A surface Y atom (bonded to 5 O, and to S of the adsorbate; 1.5 Å below the adsorbate-free surface's top heavy atom) beside reacted EtSH (split into C2H5S (on Y) and H (on O)) on hydroxylated bixbyite Y2O3(111) surface with 3.1 bridging OH groups per nm² (adsorbed at a surface density of 0.52 × 10¹⁴ per cm²) was studied in HSE06 ΔSCF on r2SCAN+rVV10 geometries (remark: its lab check passed, but had no case like this; other products may be lower; less sure for a transition metal in a compound), where its ΔBE(Y 3d5/2) vs. the substrate peak equals 0.32 eV. An isolated 2.43 nm thick (010) slab of hafnium disilicide (Cmcm) (16 atomic planes, both surfaces ending in Si 2.10 Å above the adjacent Hf plane as cut) was studied in RPBE on rescaled r2SCAN geometries, where its N(EF) equals 0.297 states/(eV atom). An In atom (bonded to 6 O; to 5 O without the defect; 3.48 Å from the defect) at an O vacancy (charge +2; the missing O was bonded to 2 In and 2 Ga; nearest metals In at 2.0 Å, Ga at 2.3 Å, Ga at 2.4 Å, In at 2.5 Å and In at 3.5 Å) in amorphous In-Ga-O with In:Ga = 1:2 was studied in DFT (r2SCAN) (remark: such values missed their lab check, which had only other elements; a learned potential made the glass; the sign means little, as η is near 1), where its ¹¹⁵In NQCC (C_Q) equals 167 MHz and its asymmetry parameter η of the electric field gradient tensor equals 0.99. Within DFT (r2SCAN), Al on Si's site next to interstitial H in ZrSiO4 (I41/amd) (in its lowest form at each charge) (remark: not checked against measurements) is found to have a relaxation volume in charge state 0 of 5.7 Å^3, a rate of change of formation energy with (001) in-plane biaxial tensile strain at charge 0 of -59 meV/%, a minimum ∂E_form/∂ε over orientations, uniaxial tension along [100] with lateral relaxation, charge state 0 of -59 meV/% and a strain derivative of the defect formation energy for uniaxial stress along [100] (tensile strain positive), charge state 0, maximum over defect orientations of 2 meV/%. a Ga dangling bond with two Sb and one O back-bond near the Al2O3/Ga-terminated GaSb(001) interface (0.2 Å into the GaSb from interface 1, the upper cation-terminated (001) face of GaSb against Al2O3, total charge 0, reaction: Ga• + HF → Ga-F + H) was studied in RPBE (remark: one path at one site in one model; the released atom ends up bonded, not free; an end point may not be fully relaxed; the climb out of an intermediate well exceeds this barrier; a higher saddle may be missing; more than one step, with one saddle converged; the path dips below its start; the reactants have a lower arrangement; not checked against measurements), where its ETS − EIS equals 0.83 eV. Within DFT (r2SCAN), an O atom (bonded to 2 Ga and 1 Zn; 3.02 Å from the defect) at an O vacancy holding two H (charge 0; as two H on metals; the missing O was bonded to 2 Ga and 1 Zn; nearest metals Ga at 1.7 Å, Ga at 2.0 Å, Zn at 2.4 Å, Zn at 3.0 Å and Zn at 3.3 Å) in amorphous Ga-Zn-O with Ga:Zn = 1:1 (remark: such values missed their lab check; a learned potential made the glass; the sign means little, as η is near 1) is found to have a C_Q (e²qQ/h) of ¹⁷O of -3.25 MHz and an asymmetry parameter η of the electric field gradient tensor of 0.93. An O atom (bonded to 1 In and 2 Zn; 2.94 Å from the defect) at an O vacancy holding one H (charge -1; as H on metal; the missing O was bonded to 1 Ga and 2 Zn; nearest metals Ga at 1.6 Å, Zn at 1.7 Å, Zn at 2.3 Å, Zn at 3.1 Å and Zn at 3.2 Å) in amorphous phase of In-Ga-Zn-O with 1:1:4 cation stoichiometry was studied in HSE06 on r2SCAN geometries (remark: such values missed their lab check; a learned potential made the glass; metals trap two of the electrons, and in HSE06 such forms are almost never as stable as charge +1), where its C_Q (e²qQ/h) of ¹⁷O equals 4.81 MHz. Within r2SCAN + one-dimensional multiphonon theory with HSE06 coupling, Y on Ca's site in CaF2 (Fm-3m) (net spin 1 μB at charge 0 and 0 μB at charge -1, in a metastable form at charge -1) (remark: one charge is never the lowest (negative U); one charge would lose its carrier to a band; such values missed their lab check badly, and real capture can be far faster) is found to have a direct nonradiative multiphonon electron capture cross section at T = 300 K, initial charge state 0 of 5.1e-22 cm².